## 4H-silicon carbide, W_Si, 4H polytype, charge -1, spin 3/2, on the hexagonal site of Si, about C3v symmetry, nucleus: Si with 4 C at 1.85 to 1.90 Å, 3.13 Å from the atom with the most spin, mean of 3 alike
DD-PBE0 on HSE06 geometries results
N↑ − N↓ in the atom's Voronoi cell: 0.037 electrons

## diamond cubic silicon, Cᵢ–Oᵢ center, charge +1, spin 1/2, about Cs symmetry, nucleus: Si with 4 Si at 2.32 to 2.36 Å, 3.38 Å from the atom with the most spin, mean of 2 alike
PBEsol on HSE06 geometries results
remark: sensitive to the k-mesh
N↑ − N↓ in the atom's Voronoi cell: 0.018 electrons